Within r2SCAN+rVV10, a neutral vacant sulfur site (Va_S) (site 3 of 7) in ordered HfPtS3.5Se0.5 (P1) (24-atom cell, from the pure elements) (remark: doubtful: it includes the strain energy of another functional's geometry) is found to have a formation energy of 2.02 eV.
A neutral magnesium-on-lithium antisite (Mg_Li) in LiMg2Pt (R-3m) (under +2% of biaxial strain in the (111) plane, 32-atom cell, from the pure elements) was studied in r2SCAN+rVV10 (remark: doubtful: it includes the strain energy of another functional's geometry), where its formation energy equals 0.23 eV.
A neutral niobium-on-tungsten antisite (Nb_W) in NbWSe4 (P-6m2) (24-atom cell) was studied in rev-vdW-DF2 (remark: doubtful), where its density of states within about 0.4 eV of the Fermi level equals 0.524 states/eV per atom.
Within PBE, the (100) facet of TiW4 (C2/m) (12.9 Å film) is found to have a work function of 4.44 eV.